Relaxed structures from a DFT study of the reaction Si2H6* + Cl* → SiH3SiH2* + HCl* on Si-terminated NiSi2(111) precovered with 8.7 Cl per nm²

They can include metastable forms and reference structures, such as a clean host or a free molecule. Learned potentials proposed many of the starting structures, and made any amorphous part.

A slab (Cl10Ni36Si72), relaxed in rev-vdW-DF2 with the first 54 atoms held:
118
Lattice="11.5344 0 0 -5.7672 9.9891 0 0 0 30" pbc="T T F"
Si 0 2.22 6
Si 3.845 2.22 6
Si 7.69 2.22 6
Si -1.922 5.55 6
Si 1.922 5.55 6
Si 5.767 5.55 6
Si -3.845 8.879 6
Si 0 8.879 6
Si 3.845 8.879 6
Ni 1.922 1.11 6.785
Ni 5.767 1.11 6.785
Ni 9.612 1.11 6.785
Ni 0 4.44 6.785
Ni 3.845 4.44 6.785
Ni 7.69 4.44 6.785
Ni -1.922 7.769 6.785
Ni 1.922 7.769 6.785
Ni 5.767 7.769 6.785
Si 0 0 7.57
Si 3.845 0 7.57
Si 7.69 0 7.57
Si -1.922 3.33 7.57
Si 1.922 3.33 7.57
Si 5.767 3.33 7.57
Si -3.845 6.659 7.57
Si 0 6.659 7.57
Si 3.845 6.659 7.57
Si 1.922 1.11 9.139
Si 5.767 1.11 9.139
Si 9.612 1.11 9.139
Si 0 4.44 9.139
Si 3.845 4.44 9.139
Si 7.69 4.44 9.139
Si -1.922 7.769 9.139
Si 1.922 7.769 9.139
Si 5.767 7.769 9.139
Ni 0 0 9.924
Ni 3.845 0 9.924
Ni 7.69 0 9.924
Ni -1.922 3.33 9.924
Ni 1.922 3.33 9.924
Ni 5.767 3.33 9.924
Ni -3.845 6.659 9.924
Ni 0 6.659 9.924
Ni 3.845 6.659 9.924
Si 0 2.22 10.709
Si 3.845 2.22 10.709
Si 7.69 2.22 10.709
Si -1.922 5.55 10.709
Si 1.922 5.55 10.709
Si 5.767 5.55 10.709
Si -3.845 8.879 10.709
Si 0 8.879 10.709
Si 3.845 8.879 10.709
Si -1.898 3.305 12.296
Si 1.947 3.317 12.3
Si 5.778 3.298 12.286
Si -3.823 6.641 12.308
Si 0.023 6.646 12.282
Si 3.874 6.652 12.284
Si -5.741 9.982 12.287
Si -1.898 9.966 12.281
Si 1.945 9.981 12.27
Ni 0.025 2.197 13.048
Ni 3.866 2.173 13.048
Ni 7.704 2.2 13.002
Ni 1.952 5.574 13.022
Ni 0.044 8.874 13.049
Ni 3.86 8.88 13.046
Ni -1.888 5.526 13.062
Ni 5.78 5.52 13.051
Ni -3.822 8.876 13.064
Si 7.713 4.403 13.845
Si -1.872 7.76 13.802
Si 5.771 7.757 13.779
Si 1.937 1.101 13.927
Si 5.789 1.096 13.922
Si 9.632 1.109 13.896
Si 0.04 4.405 13.869
Si 3.856 4.391 13.851
Si 1.952 7.766 13.925
Si 7.704 2.189 15.372
Si 1.97 5.478 15.382
Si 0.034 2.143 15.509
Si 3.868 2.116 15.472
Si -1.864 5.423 15.511
Si 5.785 5.428 15.497
Si -3.819 8.772 15.496
Si 0.096 8.821 15.46
Si 3.826 8.841 15.474
Ni -1.873 7.678 16.033
Ni 5.774 7.68 16
Ni 0.117 4.336 16.146
Ni 3.824 4.32 16.119
Ni 7.722 4.348 16.113
Ni 1.94 0.935 16.203
Ni 5.863 1.071 16.241
Ni 9.566 1.09 16.174
Ni 1.971 7.593 16.232
Si -0.038 6.517 16.936
Si 3.966 6.493 16.924
Si 7.712 6.57 16.896
Si -1.781 9.836 16.894
Si 5.682 9.867 16.928
Si -1.863 3.292 17.053
Si 5.77 3.298 17.051
Si 1.981 3.885 17.534
Si 7.747 0.657 17.591
Cl 2.137 1.86 18.329
Cl 2.01 8.595 18.276
Cl 4.395 6.636 18.942
Cl -0.5 6.81 18.943
Cl -3.815 6.726 18.959
Cl 5.574 9.761 19.001
Cl -1.507 3.539 19.086
Cl 5.447 3.478 19.096
Cl 1.911 4.727 19.437
Cl 7.757 1.346 19.553
